Calculated properties

Formula, Space group, System, Method, Remark, Result
TlSbO4, Cmmm, -, MACE-MPA-0 (machine-learned potential), -, bulk elastic modulus 118 GPa
intermetallic BaCuGa2, Cmcm, -, DFT-r2SCAN, -, computed band-gap energy 0.00 eV
intermetallic Au3Cu2In (010) surface, Cmmm, 6.5 Å thick film, r²SCAN+SOC, -, density of states within about 0.2 eV of the Fermi energy 0.311 states/eV per atom
IrGe (iridium germanide), Pnma, "(110)-oriented surface, 4.5 Å thick film", DFT-HSE06, doubtful: it includes the strain energy of another functional's geometry, surface formation energy 1.94 J m⁻²
intermetallic Nb3Ag, Fm-3m, -, DFT-r2SCAN, -, S-wave velocity of the polycrystalline material 1.950 km s⁻¹; θD from elastic constants 251.8 K
La2AlSi (lanthanum aluminum silicide), P21/m, "(010)-oriented surface, 12.2 Å thick film", DFT-PBEsol, -, surface formation energy 1.10 J m⁻²
intermetallic SrCa3Rh (001) surface, P-1, 21.1 Å thick film, r²SCAN+SOC, -, vacuum work function 2.61 eV
intermetallic Zr4Zn3Al (110) surface, P4/mmm, 6.5 Å thick film, r²SCAN+SOC, -, density of states within about 0.2 eV of the Fermi energy 1.063 states/eV per atom
MgW2O6 (magnesium tungsten oxide), Pmn21, "substitutional Ca impurity at the Mg site, 1 of 4 replaced", WC, -, density of states within about 0.4 eV of the Fermi energy 0.282 states/eV per atom
W6Mo, I4/mmm, "(100) surface, 7.9 Å film", DFT-PBEsol, doubtful: this method may have relaxed the cell to another structure than the given one, density of states within about 0.2 eV of the Fermi energy 1.190 states/eV per atom
FeAuSb4, P21/c, "(010) surface, 12.8 Å film", PBEsol+DMFT, -, largest long-lived d-shell local moment in the paramagnetic state 0.663 Bohr magnetons; maximum instantaneous local moment of a d shell 1.825 Bohr magnetons; effective mass enhancement 1.396
orthorhombic YInO3 (100) surface, -, 5.8 Å thick film, vdW-DF-cx, doubtful: it includes the strain energy of another functional's geometry, surface formation energy 1.46 J m⁻²
I, P2/c, "neutral vacancy (site 2 of 2), supercell of 32 atoms", r²SCAN+D3(BJ), -, total spin moment ms of the cell 1 Bohr magnetons; highest spin moment of any atom 0.134 Bohr magnetons
Pb3Sn3TeSe5, Cm, -, DFT-PBEsol, -, D_calc 7.388 g/cm^3; nearest-neighbor distance averaged over all atoms 2.993 Å; a 42.81 Å; lattice constant b 4.301 Å; c-axis lattice parameter 7.437 Å; angle β between the conventional lattice vectors a and c 99.95 °
K3CaHP2O8, C2/m, "neutral interstitial He atom, 30-atom supercell, elemental reference states", DFT-PBEsol, -, formation energy 0.40 eV
RhAsS, P213, -, DFT-HSE06, -, median energy of optical excitations 4.494 eV